Calculated properties

crystal, symmetry, method, total magnetic moment per atom [μB/atom]
Hf2TlH, #129, r²SCAN, 0.00
Pt2NiAl, #123, r²SCAN, 0.21